Task: estimate the HSE06 result for AgInSSe (Cc, #9).
Answer: ΔHf -0.6 eV atom⁻¹

Task: estimate the PBEsol result for YMn2Ga2 (I4/mmm, #139) (remark: not the ground state).
Answer: ΔHf -0.3 eV atom⁻¹

Task: estimate the optPBE-vdW result for MoTa2V3C3 (P3m1, #156).
Answer: ΔHf -0.5 eV atom⁻¹

Task: estimate the SevenNet-l3i5 (machine-learned potential) result for In2SSe2 (I4_1md, #109).
Answer: ΔHf -0.5 eV atom⁻¹

Task: estimate the AM05 result for V5Ru3 (Cmmm, #65) (remark: doubtful: it includes the strain energy of another functional's geometry).
Answer: ΔHf -0.3 eV atom⁻¹

Q: What does SCAN+rVV10 give for Y3Al4Ge2 (P-62m)?
A: The ΔHf is -0.7 eV atom⁻¹.

Task: estimate the r2SCAN-L result for Ta3Ir (Pm-3n, #223).
Answer: ΔHf -0.5 eV atom⁻¹

Q: What does HSE06 give for LaIrAl6 (P4/mmm, #123) (remark: doubtful: it includes the strain energy of another functional's geometry)?
A: The ΔHf is -0.6 eV atom⁻¹.

Q: What does r²SCAN give for PtAu2Zn (I-4m2, #119)?
A: The ΔHf is -0.2 eV atom⁻¹.

Q: What does AM05 give for Mo2CuRh (Pmm2, #25)?
A: The ΔHf is 0.0 eV atom⁻¹.

Task: estimate the r²SCAN result for Mg2ScPd2 (C2/m).
Answer: ΔHf -0.6 eV atom⁻¹

Task: estimate the RPA@r2SCAN result for NbPd2 (I4/mmm, #139).
Answer: ΔHf -0.4 eV atom⁻¹

Q: What does optB88-vdW give for Rh8PdPt (P4/m, #83) (remark: doubtful: it includes the strain energy of another functional's geometry)?
A: The ΔHf is 0.0 eV atom⁻¹.

Task: estimate the PET-MAD-S 1.6+D3(BJ) (machine-learned potential) result for Ca4Cl3FAt4 (I-42m, #121) (remark: doubtful: it relaxed to a cell whose proportions differ from the given one's by over 8%).
Answer: ΔHf -2.4 eV atom⁻¹

Task: estimate the r²SCAN result for Ba4Ca2HfO8 (I4/mmm, #139).
Answer: ΔHf -3.0 eV atom⁻¹

Task: estimate the r²SCAN result for TiAu2 (P4/nmm, #129).
Answer: ΔHf -0.3 eV atom⁻¹

Task: estimate the r²SCAN result for CuPt4 (I4/m, #87).
Answer: ΔHf -0.1 eV atom⁻¹

Q: What does LDA give for ZrMoGe4 (Cmmm, #65)?
A: The ΔHf is -0.3 eV atom⁻¹.

Q: What does r2SCAN+SOC give for Zr2MoPd (P4/mmm, #123)?
A: The ΔHf is -0.4 eV atom⁻¹.

Q: What does HSE06 give for Al3SbS4Se2 (Cm, #8)?
A: The ΔHf is -0.9 eV atom⁻¹.

Q: What does PBEsol give for Ta2RuCu (Cmmm)?
A: The ΔHf is -0.1 eV atom⁻¹.

Task: estimate the HSE06 result for ReB3 (R-3m, #166).
Answer: ΔHf -0.1 eV atom⁻¹

Q: What does rSCAN give for Mg2Sc2Ni (I4/mmm) (remark: doubtful: it includes the strain energy of another functional's geometry)?
A: The ΔHf is -0.2 eV atom⁻¹.

Q: What does LDA give for Cd2C3 (C2/m, #12) (remark: doubtful: it includes the strain energy of another functional's geometry)?
A: The ΔHf is 1.0 eV atom⁻¹.

Task: estimate the PET-OMat-S (machine-learned potential) result for ordered Pb2SnSTe1.5Se0.5 (C2, #5).
Answer: ΔHf -0.4 eV atom⁻¹

Q: What does LDA give for BaMgPd2Zn (I-4m2, #119) (remark: doubtful: it includes the strain energy of another functional's geometry)?
A: The ΔHf is -0.5 eV atom⁻¹.

Q: What does r²SCAN give for PtGeSe (Pca2_1, #29)?
A: The ΔHf is -0.6 eV atom⁻¹.

Q: What does AM05 give for W3TiSi8 (P4/mmm, #123) (remark: doubtful: it includes the strain energy of another functional's geometry)?
A: The ΔHf is -0.5 eV atom⁻¹.

Q: What does RPA@PBEsol give for Ti2CrN (R-3m, #166) (remark: doubtful: it includes the strain energy of another functional's geometry)?
A: The ΔHf is -0.8 eV atom⁻¹.

Q: What does vdW-DF2 give for Co2WSi6 (C222, #21) (remark: doubtful: it includes the strain energy of another functional's geometry)?
A: The ΔHf is 0.4 eV atom⁻¹.

Task: estimate the WC result for La4Ga2Sn3Ge3 (C2) (remark: doubtful: it includes the strain energy of another functional's geometry).
Answer: ΔHf -0.6 eV atom⁻¹

Task: estimate the MACE-MPA-0 (machine-learned potential) result for ordered MgBiS2Br0.5Cl0.5 (Cm, #8).
Answer: ΔHf -1.0 eV atom⁻¹